When a sheet of BiSbTe3 (space group R3m) (2 layers) is calculated with r2SCAN+D3(BJ) (remark: doubtful), the ionization potential is 5.11 eV.

When Sc substituting for Hf in CaHfAs2 (space group R-3m) (under -0.5% of biaxial strain in the (0001) plane ({111} on the underlying cubic axes), 1 in 7) is calculated with PBEsol, the a-axis length is 3.868 Å, the cell length c is 20.31 Å, the mean dopant–neighbour distance over the 6 closest atoms is 2.727 Å and the ΔV/V (per-atom volumes) is 0.266 %.

When orthorhombic VPd3Ni2Si3 (space group Amm2) is calculated with SCAN, the calculated band gap E_g is 0.00 eV.

We ran WC on the (0001) surface of hcp Rh (space group P63/mmc) (10.8 Å film) (remark: doubtful: it includes the strain energy of another functional's geometry) and found that its γ_surf is 2.30 J m-2.

When InGa5Te6 (space group Cm) is calculated with PBE+D3(BJ), the CBM effective mass is 0.15 m_e.

We ran LDA on Cl_Se in trigonal zirconium diselenide (ZrSe2) (space group P-3m1) (under +0.75% of biaxial strain in the (0001) plane, 1 in 18) (remark: doubtful: it includes the strain energy of another functional's geometry) and found that its substitution energy E_sub is -1.07 eV.

We ran HSE06@PBE on RbLaF4 (space group R-3m) (remark: doubtful: the result may have an error that comes from the set-up or the analysis) and found that its calculated band gap E_g is 10.85 eV.

When monoclinic K2Na2SiGeAs4 (space group C2) is calculated with PBE, the energy of mixing ΔE_mix (reference states: KNaGeAs2 and KNaSiAs2, both in space group Ima2) is 0.826 meV atom⁻¹.

When monoclinic Ge4BiSb3Se10 (space group Pm) is calculated with PBEsol, the volumetric mass density is 5.915 g/cm3, the mean nearest-neighbour distance is 2.636 Å, the a-axis length is 8.942 Å, the b-axis lattice constant is 5.668 Å, the cell length c is 9.169 Å and the conventional unit cell angle β is 91.81 deg.

When trigonal Cs3As2I9 (space group P-3m1) is calculated with PBE, the ΔE_f is -0.96 eV atom⁻¹.

We ran PBE+D3(BJ) on substitutional vanadium on the W site (site 1 of 4) in trigonal W4SSe7 (space group P3m1) (1 in 12) (remark: doubtful) and found that its net spin magnetic moment per cell is 0.195 Bohr magnetons and its maximum atom-resolved spin moment is 0.105 Bohr magnetons.

When a 2D sheet of CdPb2Br6 is calculated with HSE06@PBE, the ionization potential is 7.49 eV.

We ran PBEsol on rhombohedral TiTaC2(11-20) (space group R-3m) (4.6 Å film) and found that its workfunction is 4.05 eV.

We ran PBE+D3(BJ) on 2H-gallium phosphide(10-10) (10.1 Å film) (remark: doubtful: it includes the strain energy of another functional's geometry) and found that its γ_surf is 0.89 J m-2. Experimentally, GaP (F-43m) has a surface energy of 0.94 J/m² ((110) face, fracture energy, fracture experiments).

When Li_i^0 in monoclinic Na2LiRh3O6 (space group C2/m) (36-atom cell, from the pure elements) is calculated with PBE+rVV10L (remark: doubtful: it includes the strain energy of another functional's geometry), the energy of formation is 1.03 eV.

When In2GaAl2As5 (space group R3m) is calculated with PBE+D3(BJ), the calculated direct band gap is 0.403 eV.

We ran PBEsol on trigonal RuCo2(0001) (space group P-3m1) (18.3 Å film) (remark: not the ground state) and found that its N(E_F) is 1.384 states/eV per atom, its spin polarization near the Fermi level is -24.00 % and its maximum atom-resolved spin moment is 1.476 Bohr magnetons.

When monoclinic Al5InP3As3 (space group Cm) is calculated with GFN1-xTB (tight binding), the bulk modulus B is 66 GPa.

We ran LDA on a sheet of Sn3S2Se4 (space group Cm) (1 layer) (remark: doubtful) and found that its EA is 5.30 eV.

We ran PBE+D3 on zinc-blende cadmium sulfide (space group F-43m) and found that its calculated band gap E_g is 1.27 eV. Experimentally, it has a band gap of 2.42 eV (sphalerite, 298 K).

When tetragonal Mg4ZrGeO8 (space group I-4) is calculated with MACE-MPA-0+D3(BJ) (machine-learned potential), the ΔE_f is -2.75 eV atom⁻¹.

When Ta_W^0 in hexagonal WTaS4 (space group P-6m2) (24-atom cell) is calculated with PBE+D3(BJ), the mean outward relaxation of the nearest neighbours around the defect is 0.026 Å and the maximum atomic displacement in the host lattice is 0.028 Å.

When a neutral Pt-on-Si antisite in Pt2Pd2GeSi (space group Pmmm) (24-atom cell, from the pure elements) is calculated with r2SCAN+rVV10 (remark: doubtful: it includes the strain energy of another functional's geometry), the energy of formation is 3.21 eV.

We ran r2SCAN on Au substituting for Ag (next to 12 Ag) in Ag3Al4 (space group I4/mmm) (6.67% Au) and found that its near-Fermi-level density of states (DOS, window half-width ≈ 0.4 eV) is 0.286 states/eV per atom.

We ran PBEsol on Nb_Ti (5-fold site) in monoclinic Pb3ZrTi2O9 (space group Pm) (1 in 4) and found that its a-axis length is 5.765 Å, its b-axis lattice constant is 4.008 Å, its cell length c is 9.002 Å, its mean dopant–neighbour distance over the 5 closest atoms is 1.974 Å and its ΔV/V (per-atom volumes) is 0.767 %.

We ran MACE-MPA-0 (machine-learned potential) on the (111) surface plane of cubic iron (Fe) (space group Im-3m) (12.7 Å film) and found that its γ_surf is 2.70 J m-2. Experiment gives Fe (δ, Im-3m) a mean surface energy of 1.91 J/m² (at melting point, in argon, zero creep).

When V_Mg^0 in orthorhombic KMgAs (space group Pmmn) (under -3% of biaxial strain in the (100) plane (on the ordered crystal's own axes), 24-atom cell) is calculated with PBE (remark: doubtful: the moment doesn't fit the electron count, so bands are partly filled on this k-mesh), the net spin magnetic moment per cell is 1.767 Bohr magnetons and the maximum atom-resolved spin moment is 0.173 Bohr magnetons.

When L12 MnPt3(111) (space group Pm-3m) (20.1 Å film) is calculated with LDA, the net magnetization is 1.03 μB/atom.

When Cu_i^0 in tetragonal RbCu4S3 (space group P4/mmm) (32-atom cell) is calculated with PBE, the maximum atomic displacement in the host lattice is 2.030 Å.

When Sb_Ge (2-fold site) in monoclinic Ge2STe (space group Pm) (under +0.8% of biaxial strain in the (001) plane (on the ordered crystal's own axes), 1 in 16) is calculated with PBE, the a-axis length is 4.382 Å, the b-axis lattice constant is 4.039 Å, the cell length c is 6.117 Å, the mean dopant–neighbour distance over the 2 closest atoms is 2.642 Å and the ΔV/V (per-atom volumes) is 0.188 %.

When the (11-20) surface of VTiCN (space group R3m) (8.8 Å film) is calculated with PBEsol, the workfunction is 3.84 eV.

We ran MEAM (force field) on β-cobalt(001) (8.7 Å film) and found that its γ_surf is 2.28 J m-2. Experimentally, Co (Fm-3m) has a mean surface energy of 1.95 J/m² (solid at melting point).